{"compound": "Ga3AlN3Sb", "space_group": "R3m", "method": "DFT-PBEsol", "remark": "without LO-TO splitting", "highest-frequency Γ mode without LO–TO splitting [cm^-1]": 515}